{"formula": "breakdown of CCHCCCHCHCC already adsorbed on rhodium (100) into CCCHCHCC* and CHC*", "xc": "harmonic transition-state theory on optB88-vdW//rev-vdW-DF2", "remark": "the same calculation in rev-vdW-DF2 missed its lab check on barriers; the barrier may be too low, as DFT didn't follow the whole path", "log10 of the forward rate constant in s⁻¹ (200 °C)": 2.3, "log10 of the forward rate constant in s⁻¹ (300 °C)": 4.3, "log10 of the forward rate constant in s⁻¹ (400 °C)": 5.7, "log10 of the backward rate constant in s⁻¹ (300 °C, per site at unit coverages)": 0.6}
{"formula": "reaction Mo(CH2CHCH2)Cp(CO)2* → Mo(CH2CHCH2)Cp(CO)* + CO* on Mo(321) precovered with 6.6 CO per nm²", "case": "slab cell with a surface area of 1.67 nm²", "xc": "harmonic transition-state theory on RPBE//rev-vdW-DF2", "remark": "an adsorbate's ring lies on the surface, and has nearly left its metal; the saddle has no imaginary mode on a rigid slab; the saddle is mainly another motion than the bond's breaking; may be too fast, as any rise to the separated fragments isn't counted", "log10 of the forward rate constant in s⁻¹ (200 °C)": 11.3, "log10 of the forward rate constant in s⁻¹ (300 °C)": 11.5, "log10 of the forward rate constant in s⁻¹ (400 °C)": 11.7}